Calculated properties

We ran r²SCAN+D3(BJ) on ScMo2AlIn3 [Fmm2] and found that its DOS within ~0.4 eV of EF is 0.523 states/eV per atom.